{"compound": "SnSi2", "space_group": "#119", "system": "(001) biaxial strain, ε = +2%", "method": "GW (G0W0 from r2SCAN)", "calculated band gap [eV]": 0.64}